Calculations on the (10-11) surface of Y3Se2 (R-3c) (11.3 Å film) with r²SCAN+D3(BJ)-ATM yield a surface energy per unit area of 1.0 J m⁻².

Calculations on Rh substituting for Os in Cs2OsZnC6N6 (Fm-3m) (1 in 4) with r2SCAN meta-GGA yield a length of lattice vector a of 10.65 Å, a mean distance between the dopant and its 6 nearest neighbours of 2.074 Å and an atomic volume change ΔΩ/Ω_0 of 0.837 %.

Calculations on nickel(II) tungstate(001) surface (P2₁/c, no. 14) (5.0 Å thick film) with HSE06 hybrid DFT yield a maximum atom-resolved spin moment of 1.722 μB.

Calculations on a N_O center (site 4 of 6) in CdZn₂O₃ (Pm, no. 6) (8.33% N doping) with DD-r²SCANH yield a calculated largest energy gap near the Fermi level of 1.681 eV, a calculated E_gap (HOMO-LUMO) of 1.681 eV, a total magnetization of the cell of 1 μB and a maximum atom-resolved spin moment of 0.649 μB.

Calculations on a 2D sheet of arsenic(III) selenide (P3̄m1, no. 164) (number of layers: 1) with PET-MAD-S 1.6+D3(BJ) (machine-learned potential) yield a cleaving energy of 0.3 J m⁻².

With DFT (PBEsol), we obtain for MnFeNi₂ (R3m, no. 160) (remark: doubtful; without LO-TO splitting) a highest Γ-point phonon frequency of 304 1/cm.

With r2SCAN meta-GGA, we obtain for a Vac_Ga (q = 0) center (next to 3 As, 1 Ga, 1 In and 1 Sb) in InGa₃AsSb₃ (Cm, no. 8) (cell size N_atoms = 32) an average nearest-neighbor outward relaxation at the defect site of 0.121 Å and a maximum host-atom displacement Δr_max of 0.411 Å.

Calculations on Cu₃CoSe₄ (P4̄3m, no. 215) with WC yield a net magnetization of 0.2 μB/atom.

Calculations on CdCu₅As₂S₆Se₂ (P1, no. 1) (closely spaced dopants) with HSE06 hybrid DFT yield a DOS near E_F (about ±0.4 eV) of 0.179 states/eV per atom.

With rev-vdW-DF2, we obtain for a Ca_Sr center (15-fold site) in Sr₃PtSn₃ (P1̄, no. 2) (substitution level 1/12) a DOS near E_F (about ±0.4 eV) of 0.431 states/eV per atom.

With r2SCAN meta-GGA, we obtain for a Vac_K (q = 0) center in ordered Rb₀.₇₅K₀.₂₅H (Pm3̄m, no. 221) (cell size N_atoms = 32) (remark: doubtful: the moment doesn't fit the electron count, so bands are partly filled on this k-mesh) a total magnetization of the cell of 0.766 μB and a maximum atom-resolved spin moment of 0.086 μB.

With r²SCAN+D3(BJ), we obtain for delafossite copper(I) aluminate(112̄0) surface (R3̄m, no. 166) (7.1 Å thick film) a calculated band-gap energy of 1.8 eV.

Calculations on a 2D sheet of V₂MoS₆ (C2/m, no. 12) (2 ML) with r²SCAN+D3(BJ) yield a calculated band-gap energy of 0.0 eV.

As measured, V2O3 (R-3c) has a work function of 4.9 eV (photoemission spectroscopy). Calculations on vanadium trioxide(100) surface (C2/m, no. 12) (5.0 Å thick film) with HSEsol yield a vacuum work function of 4.5 eV.

Calculations on LiMnF₄(001) surface (P2₁/c, no. 14) (13.1 Å thick film) with HSE06 hybrid DFT yield a calculated band-gap energy of 4.1 eV.

With DFT (PBEsol), we obtain for a neutral F interstitial in GaB2As2Sb (Cm) (30-atom cell, from the pure elements) a formation energy of -2.3 eV.

With r2SCAN meta-GGA, we obtain for YAu₂In(101̄0) surface (P6₃/mmc, no. 194) (12.2 Å thick film) (remark: doubtful) a DOS near E_F (about ±0.2 eV) of 0.512 states/eV per atom.

With r2SCAN meta-GGA, we obtain for the (100) surface of Au3AgIn5 (I-4m2) (4.6 Å film) a calculated band-gap energy of 0.0 eV.

With DFT (PBEsol), we obtain for a Pt_Co center (next to 7 Si) in Ru₃Co₅Si₈ (R3, no. 146) (substitution level 1/10) a length of lattice vector a of 6.417 Å, a lattice parameter c of 15.77 Å, a mean distance between the dopant and its 7 nearest neighbours of 2.498 Å and an atomic volume change ΔΩ/Ω_0 of 1.689 %.

Calculations on BaCuPS₄ (I4̄, no. 82) with HSE06 hybrid DFT yield a length of lattice vector a of 6.807 Å, a lattice parameter c of 8.114 Å, a D_calc of 3.181 g/cm^3, a mean nearest-neighbour distance of 2.244 Å and a minimum interatomic distance of 2.056 Å.

With r2SCAN meta-GGA, we obtain for a Sn_Si (q = 0) center (site 4 of 6) in Sn₂Si₆C₇Ge (Cm, no. 8) (relative to the pure elements, supercell of 32 atoms) a formation energy of 2.1 eV.

Calculations on RbKZn₂P₂ (P3̄m1, no. 164) with r2SCAN meta-GGA yield a volume of 25 Å^3/atom.

With TASK, we obtain for a Sb_Ge center in Li₂ZnGeS₄ (Pc, no. 7) (substitution level 1/4) a total magnetization of the cell of 1 μB and a maximum atom-resolved spin moment of 0.159 μB.

Calculations on Ti3VRu8Ni4 (I4/mmm) with DFT (PBEsol) yield a DOS near E_F (about ±0.4 eV) of 0.929 states/eV per atom, a Hill-averaged shear modulus G_H of 122.0 GPa, a VRH Young's modulus of 316.9 GPa, a highest zone-center phonon frequency of the computed cell of 264.7 1/cm, a mixing energy relative to VRu₂Ni and TiRu₂Ni in the P4/mmm structure of -2.186 meV atom⁻¹ and a ν (Hill average) of 0.298.